First-principles data

ωB97X-D3(BJ) run on gas-phase reaction HfCl4 + SiH(OSiH3)3 → Hf(Si(OSiH3)3)Cl3 + HCl, second reactant: a molecular model of a hydride; surface modeled: silica (remark: the new group bends back onto the metal, which a surface may not allow) finished: length of the newly formed Hf–Si bond in the first product = 2.70 Å, Mayer's bond order for the new hafnium-silicon bond in the first-listed product = 0.92, first product's Hirshfeld charge on hafnium = 0.55 e
harmonic transition-state theory on RPBE//rev-vdW-DF2 run on Mo(NH)Br* → MoNBr* + H* on the Mo/N-terminated β-Mo2N(001) surface finished: log10 of the forward rate coefficient in s⁻¹ at 200 °C = 3.4, log10 of the forward rate coefficient in s⁻¹ at 300 °C = 5.0, log10 of the forward rate coefficient in s⁻¹ at 400 °C = 6.2, base-10 logarithm of the per-site reverse rate constant in s⁻¹ at 300 °C and unit coverages = 3.8
rev-vdW-DF2 run on the reaction CHCH2CH2C* → CCH2CH2C* + H* on Ir(111) (remark: the saddle has no imaginary mode on a rigid slab) finished: breaking C-H bond distance at the TS = 1.31 Å, net Bader charge of the adsorbate at the transition state = -0.44 e, zero-point energy correction to the forward activation energy = -0.10 eV
binary-encounter-Bethe (BEB) theory on Hartree-Fock orbitals with an ωB97M-V threshold run on gaseous SiCl(NH2), name: amidochlorosilicon (remark: not checked against measurements) finished: electron-impact TICS at 10 eV = 0.0961 Å², electron-impact TICS at 12 eV = 0.535 Å², electron-impact TICS at 15 eV = 1.72 Å², electron-impact TICS at 20 eV = 3.80 Å², electron-impact TICS at 30 eV = 6.57 Å², electron-impact TICS at 50 eV = 8.62 Å²